DFT results

diamond cubic Si in Fd-3m, Au on Si's site next to interstitial Li, charge -1, spin 1/2, about C1 symmetry, nucleus: Si with 3 Si at 2.32 to 2.36 Å, 1 Au at 2.41 Å and 1 Li at 2.69 Å, 3.81 Å from the atom with the most spin; HSE06 (remark: rough, as it's sensitive to the k-mesh; the isotropic part lacks core polarization); ²⁹Si A-tensor principal component of least magnitude -21.1 MHz; intermediate-magnitude principal value of the ²⁹Si hyperfine tensor -22.1 MHz; largest-magnitude principal value of the ²⁹Si hyperfine tensor -44.2 MHz
the reaction Ru(dmbd)(CO)2* → Ru(CO)2* + dmbd* on Al/Ru-terminated RuAl(110), dmbd: 2,3-dimethylbutadiene; r²SCAN+rVV10//rev-vdW-DF2 (remark: the same calculation in rev-vdW-DF2 missed its lab check; the saddle is mainly another motion than the bond's breaking; the slab's lower magnetic state isn't used); activation energy from the adsorbed reactant 1.13 eV
aminated m-HfO<sub>2</sub>(001) (3.8 μ-NH<sub>2</sub> nm⁻², 3.8 μ-OH nm⁻²), surface Hf atom (bonded to 6 O and N, and to F of the adsorbate; 1.5 Å below the adsorbate-free surface's top heavy atom) beside intact adsorbed BF3, coverage 0.95 per nm²; r²SCAN+rVV10 (remark: the surface is metastable, as it has a lower form); d<sub>min</sub>(Hf–O) 2.04 Å; maximum bond distance r<sub>max</sub>(Hf–O) 2.30 Å; d(Hf–N) 2.31 Å; surface–adsorbate Hf–F bond length 2.46 Å
amorphous In-Ga-O with In:Ga = 3:1, O atom (bonded to 1 In and 2 Ga; 3.00 Å from the defect) at an O vacancy with one H 2.6 Å away (charge -1; as H on metal; the missing O was bonded to 3 In; the metals nearest to the vacant site are In at 1.6 Å, In at 2.2 Å, In at 2.5 Å, In at 2.8 Å and Ga at 3.0 Å); r2SCAN (remark: not checked against measurements; a learned potential made the glass; it may ionize in a larger cell; metals trap two of the electrons, and in HSE06 such forms are almost never as stable as charge +1; without the cell's charged background, about 0.2 eV higher per unit of positive charge; with the core hole its sign may differ); O 1s BE shift (initial state only) vs. mean O BE of the defect-free film -0.06 eV; initial-state ΔBE(O 1s) vs. the same atom without the defect 0.09 eV
β-Si3N4 in P63/m, Mg on Si's site next to interstitial H, net spin 1 μB at charge 0 and 0 μB at charge -1, in a metastable form at charge 0; HISS (remark: from an extrapolated curve; such barriers missed their lab check, and real ones can be far lower); classical thermal barrier for hole capture from the 1D configuration-coordinate model, starting charge state -1 0.00 eV; activation barrier for capture of a hole at charge -1, Marcus model 0.00 eV
Ge–Ge bond rupture on OH⁻ attack in aqueous medium (germanium represented by the cluster GeH<sub>2</sub>(GeH<sub>3</sub>)–GeH<sub>3</sub>), 2 further explicit waters, etchant at 1 mol/L, direct path with no adduct; B3LYP-D4/C-PCM (remark: this method missed its lab check; ωB97M-V's barriers for Ge and SiGe are far above those from measured etch rates); Gibbs free energy at 25 °C of the upper point relative to the lower point (points taken from the ωB97M-V barrier) 96.7 kJ mol⁻¹
amorphous Ga2O3, O atom (bonded to 3 Ga; to 4 Ga without the defect; 2.35 Å from the defect) at interstitial H (charge -1; as H on metal; nearest metals Ga at 1.5 Å, Ga at 2.2 Å, Ga at 2.7 Å, Ga at 2.8 Å and Ga at 2.9 Å); LAK on r²SCAN geometries (remark: such values missed their lab check; a learned potential made the glass; usually not the lowest form at this charge); C_Q (e²qQ/h) of ¹⁷O 3.38 MHz
amorphous In-Ga-Zn oxide (In:Ga:Zn = 3:2:1), Zn atom (bonded to 4 O; 3.04 Å from the defect) at interstitial H (charge -1; as a hydroxyl; nearest metals Ga at 2.5 Å, In at 2.6 Å, Zn at 2.6 Å, Zn at 3.0 Å and In at 3.1 Å); HSE06 on r²SCAN geometries (remark: such values missed their lab check; a learned potential made the glass; it may ionize in a larger cell; metals trap two of the electrons, and in HSE06 such forms are almost never as stable as charge +1; includes a lasting rearrangement of the glass); nuclear quadrupole coupling constant C_Q of ⁶⁷Zn 25.6 MHz